Calculated properties

We ran r²SCAN on NaHgAsO$_{4}$ [Cmcm] and found that its E_above_hull is 0.0 meV per atom, its energy of cohesion is 3.58 eV/atom, its D$_{calc}$ is 6.24 g cm⁻³ and its formation energy with SOC is -1.326 eV/atom.
When La$_{3}$Co$_{3}$Bi [P2$_{1}$/m] is calculated with r²SCAN, the abs(m$_{spin}$) on La (SOC) is 0.16 μ_B and the abs(m$_{spin}$) on Co (SOC) is 1.71 μ_B.
When Rb$_{2}$HgTcCl$_{6}$ [C2/m] is calculated with r2SCAN+rVV10, the n-type DOS effective mass is 5.9 m_0, the effective density of states in the conduction band at room temperature is 3.6e+20 cm⁻³, the spacing of the two lowest conduction bands in the spin channel of the CBM is 0.04 eV, the hole effective mass is 1.7 m_0, the valence-band density-of-states effective mass is 4.6 m_0 and the effective valence band density of states (300 K) is 2.5e+20 cm⁻³.
We ran r²SCAN on YbTi$_{2}$Al$_{20}$ [Fd$\bar{3}$m] and found that its enthalpy of formation is -0.23 eV/atom.
When Au$_{2}$GaAlSe$_{4}$ [I$\bar{4}$] is calculated with r2SCAN+rVV10, the average Bader charge of Au is 0.05 e, the average Bader charge of Ga is 1.08 e, the average Bader charge of Al is 2.20 e and the average Bader charge of Se is -0.85 e.
We ran r²SCAN on Pd3Pt2In2 [C2/m] and found that its enthalpy of formation is -0.46 eV/atom.
We ran r²SCAN on Y$_{4}$Cu$_{3}$Au [Pmm2] (remark: metallic, and in good metals electrons carry most of the heat) and found that its bulk/shear modulus ratio is 4.69, its longitudinal wave velocity is 3.72 km/s, its transverse acoustic velocity is 1.52 km/s, its average sound velocity is 1.72 km/s, its Debye temperature θ$_{D}$ is 182 K and its κ$_{ph}$,min is 0.48 W m⁻¹ K⁻¹.
We ran HSE on CsMnI$_{2}$Cl [P4/mmm] and found that its calculated lowest direct bandgap is 3.24 eV and its calculated band gap with SOC is 3.08 eV.
We ran r²SCAN on Ti3Zn4 [P63/m] and found that its calculated band gap is 0.00 eV.
When C$_{14}$H$_{11}$NO$_{2}$ [P$\bar{1}$] is calculated with r2SCAN+rVV10, the enthalpy of formation is -0.10 eV/atom.
We ran r2SCAN + spin-orbit coupling on ZnScCrO4 [Imma] and found that its orbital moment μ$_{L}$ of Cr for b-axis magnetisation is -0.025 μ_B and its μ$_{orb}$ of Cr (spins ∥ c) is -0.025 μ_B.
We ran r2SCAN+U shifted to the HSE06 gap on Fr2KMnF6 [I4/mmm] and found that its direct absorption onset at α = 1 μm⁻¹ is 5.78 eV, its calculated onset–gap separation (E$_{onset}$ − E$_{gap}$) is 2.19 eV, its direct absorption onset at α = 10 μm⁻¹ is 6.88 eV, its absorption coefficient at 589 nm from direct transitions is 0.00 per μm and its photovoltaic efficiency limit of a 0.5 μm film from direct optical transitions is 0.2 %.